Computed values

| Formula | Symmetry | System | Functional | Result |
|---|---|---|---|---|
| Al<sub>5</sub>Mn<sub>2</sub>Mo | I4/mmm, tetragonal | -4.5% uniaxial strain parallel to [100] | r2SCAN meta-GGA | density of states within about 0.2 eV of the Fermi energy 0.460 states/eV per atom; spin polarization near the Fermi level 13.54 %; maximum spin magnetic moment on a single atom 2.772 μ_B; strain energy E<sub>s</sub> 11.55 meV atom⁻¹; tension-positive uniaxial stress -4.748 GPa |
| AgMnNaTe<sub>2</sub> | Cm, monoclinic | under an applied pressure of 1.5 GPa | r2SCAN meta-GGA | electron effective mass m* 1.07 m_e |